compound	system	theory	IAO charge on Te [e]	mean q_IAO per F ligand [e]	average IAO charge per hydroxide ligand [e]	IAO charge on the most positive H [e]
[TeF2(OH)3]− in water	distorted square pyramidal, singlet	ωB97M-V/SMD//B3LYP-D4 with no outer waters	2.12	-0.74	-0.54	0.402